Calculated properties

## (0001) face of β-Si3N4 bearing 6.0 NH2 and 6.0 NH per 100 Å², reaction N-Zr(C5H5)(NMe2)2* + N2H4 → N-Zr(C5H5)(NMe2)(NHNH2)* + HNMe2 (co-reactant's ligand exchange; following N-H* + ZrCp(NMe2)3 → N-Zr(C5H5)(NMe2)2* + HNMe2; the grafted Zr is bonded to one NH of the surface), 1.50 nm² cell
HSE06-D3(BJ)//r2SCAN+rVV10 results
theoretical E_gap (thin slab, incl. surface states, before reaction): 4.11 eV
vacuum-referenced highest occupied level of the unreacted slab: -4.94 eV
vacuum-aligned lowest empty level of the slab before the surface reaction: -0.82 eV
theoretical HOMO–LUMO gap of the thin slab at the TS (including surface states): 3.87 eV
theoretical thin-slab band gap including surface states after the reaction and removal of any gaseous product: 4.11 eV
highest occupied level of the slab relative to the vacuum level after the reaction and removal of any gaseous product: -4.85 eV

## α-cristobalite SiO2(101) with 4.9 single silanols per nm², reaction Mg-O-H* + AlMe3 → Mg-O-AlMe2* + CH4 (next cycle's ligand exchange; following O-H* + MgCp2 → O-Mg(C5H5)* + CpH and then O-Mg(C5H5)* + H2O → O-Mg(OH)* + CpH; the grafted Mg is bonded to two O and one OH of the surface), 1.63 nm² cell
HSE06-D3(BJ)//r2SCAN+rVV10 results
remark: the reference surface relaxed to a lower form; the starting fragment isn't quite the equation's; the surface rearranged as it relaxed
theoretical E_gap (thin slab, incl. surface states, before reaction): 6.62 eV
vacuum-referenced highest occupied level of the unreacted slab: -7.90 eV
vacuum-aligned lowest empty level of the slab before the surface reaction: -1.29 eV
theoretical HOMO–LUMO gap of the thin slab at the TS (including surface states): 5.75 eV
theoretical thin-slab band gap including surface states after the reaction and removal of any gaseous product: 5.78 eV
highest occupied level of the slab relative to the vacuum level after the reaction and removal of any gaseous product: -7.17 eV

## Si(111), with one H on each top Si atom, etch step I2(g) → I (on a further Si) + I (on a further Si), with the surface's Si-Si parted, and Si-H formed (the first reaction of I2 near the Si-Si back bond of (*Si)3SiI), 1.15 nm² cell
HSE06-D3(BJ)//r2SCAN+rVV10 results
remark: its k-points omit Γ, so the gap may be too wide
theoretical electronic gap of the starting thin slab model, counting surface states: 1.85 eV
vacuum-aligned HOMO level of the starting slab: -5.48 eV
LUMO level of the slab before the etch step (E_vac = 0): -3.63 eV
theoretical thin-slab energy gap with the products still on the surface, taking surface states into account: 1.57 eV